Simulation summary

H/Si(110) (H-capped everywhere but the reacting site), band of the antisymmetric N-H stretch of NH2 bonded to Si (one mode per cell) at the reacting site after the step NH3(g) → NH2* + H* (at two bonded surface atoms (bare Si and bare Si)), 1.3 nm² per periodic cell by DFT (PBEsol) (remark: the product may have lower forms) → ν̃_harm 3485 cm-1